We ran r²SCAN on Fe4Ru5Rh3Sn4 (P-43m) and found that its site magnetic moment (max.) is 3.42 Bohr magnetons, its volume magnetization μ0M is 0.92 T, its spin polarization ratio at the Fermi energy (absolute value) is 11 % and its energy change from FM to the most stable non-FM ordering is 188.2 meV per magnetic atom.